DFT results

Crystal	Symmetry	Functional	Remark	Mixing energy relative to BaSrSnS4 and BaSrHfS4 in the P21/m structure [meV per atom]
monoclinic Ba2 Hf1 S8 Sn1 Sr2	Pm	HSE06 hybrid DFT	doubtful: the cell and its end members may not have kept one structure	0.451